Computed values

Compound  Symmetry  Case  Theory  Remark  Result
tetragonal NiAgCu2  P4/mmm, #123  neutral Ni antisite on the Cu site, 32-atom supercell, referenced to the pure elements  r²SCAN  -  formation energy 0.32 eV
tetragonal silver indium telluride  I-42d, #122  substitutional P impurity at the In site, 1 out of 8  SevenNet-0 (machine-learned potential)  -  substitution energy 1.65 eV
hexagonal Pd6Ge2As(10-10) slab  P-62m, #189  thickness t = 5.9 Å  HSE  -  computed band gap 0.00 eV
tetragonal LaScIn(001) slab  P4/nmm, #129  thickness t = 7.8 Å  PBEsol+SOC  -  surface energy 0.61 J/m²
CuAlTe2  I-42d  P substituting for Cu, 1 in 8  r²SCAN  -  lattice constant c 12.24 Å; mean distance from the doped site to its 4 nearest neighbours 2.721 Å; change in volume per atom 1.054 %
Pt11In5  P2/m  -  r²SCAN  -  lattice constant a 5.694 Å; lattice constant b 4.076 Å; lattice constant c 11.40 Å
monoclinic Ga6AlP3As4  Cm, #8  substitutional Cd impurity at the Ga site (site 3 of 6), 1 out of 18  HSE  doubtful  computed widest gap near the Fermi level 1.445 eV
tetragonal In2GaTe2Se(100) slab  I4mm, #107  thickness t = 6.3 Å  LDA  -  density of states within about 0.2 eV of the Fermi level 0.316 states/eV per atom
rhombohedral CdGaSbTe(11-20) slab  R3m, #160  thickness t = 8.8 Å  GGA-PBEsol  -  ionization potential 4.95 eV
Pd2Zn5  P4/mbm  -  MACE-MPA-0 (machine-learned potential)  -  lowest optical phonon at the zone centre (negative if imaginary) 44.49 cm⁻¹
wurtz-stannite MgCu2SiS4  -  substitutional Re impurity at the Cu site, 1 out of 8  r²SCAN  -  net spin moment of the cell 2 μB
Cd2Zn5S7  R3m  N substituting for S (site 5 of 7), 1 in 21  HSE  doubtful  net spin moment of the cell 0.000 μB; largest spin moment on one atom 0.089 μB
Sc4Sb2PS  P2/m  neutral Sb-on-S antisite, 32-atom cell  LDA  -  density of states within about 0.4 eV of the Fermi level 0.332 states/eV per atom
rhombohedral Ti4CuAl3  R3m, #160  -  PBEsol+DMFT  -  largest lasting moment of a d shell in the paramagnet 0.219 μB; largest instantaneous moment of a d shell 1.672 μB; mass enhancement of the quasiparticles 1.202
trigonal Zr3SSe4Te  P3m1, #156  substitutional P impurity at the S site, 1 out of 4  r2SCAN+D3(BJ)  doubtful: the average over energy may be far from the value at the Fermi level itself, and can even change the other way  density of states within about 0.4 eV of the Fermi level 0.115 states/eV per atom
NbPd7  I4/mmm  (100) surface, 5.9 Å film  r²SCAN  -  surface energy 1.97 J/m²